First-principles data

copper silver sulfide (space group Cmcm), V$_\text{Ag}^{×}$ defect, supercell size: 24 atoms, reference: pure elements / r2SCAN+rVV10 / defect formation enthalpy ΔH$_f$ 0.01 eV
MoN (space group P3m1), Ga substituting for Mo, 1 in 18 / SG4 / average DOS within approximately ±0.4 eV of the Fermi level 0.535 states/eV per atom
CdCo$_2$F$_6$ (space group P$\bar{3}$1m), (10$\bar{1}$0) surface, thickness t = 9.0 Å / HSEsol / calculated energy gap 3.75 eV
V$_4$C$_3$Si (space group P6$_3$/mmc), Ta$_\text{V}$ defect (6-fold site), Ta doping level: 12.5% / DFT-PBEsol / average DOS within approximately ±0.4 eV of the Fermi level 0.599 states/eV per atom